Simulation summary

crystal	symmetry	system	method	frequency of the lowest Γ-point optical mode (negative values denote imaginary frequencies) [cm-1]
Heusler AlRu$_{2}$Ta	-	-	DFT (LDA)	177.7
Sb$_{2}$Se$_{2}$Te	R$\bar{3}$m	+1% (0001) biaxial strain	PET-OMat-S+D3(BJ) (machine-learned potential)	59.49
SnSiO4	Cmmm	+1.8% shear strain between [100] and [001]	rigid-ion Morse (force field)	-217.8
AuLiO	I4/mmm	using the LiAgO cell parameters	DFT-PBE	54.12
Hf$_{3}$Ge$_{3}$N$_{8}$	R$\bar{3}$m	-	PET-OMAD-S (machine-learned potential)	52.37
L12 Zn$_{3}$Ti	Pm$\bar{3}$m	-	MACE-MPA-0 (machine-learned potential)	133.7
Au$_{2}$Li	P$\bar{3}$m1	-	DFT-PBEsol	36.40
R8 silicon	-	-0.5% [0001] uniaxial strain	DFT-PBE	129.9